{"compound": "HfTiV2O8", "space_group": "Imm2", "system": "-0.8% biaxial strain in the (001) plane", "method": "PBE+rVV10L", "calculated E_gap [eV]": 0.00}